TaMo4CN4 (space group P3m1) by AM05 → density of states within about 0.2 eV of the Fermi level 0.391 states/eV per atom
tetragonal Rh3Ta2Y (space group P4/mmm, tetragonal) by DFT-HSE06 → density of states within about 0.2 eV of the Fermi level 0.633 states/eV per atom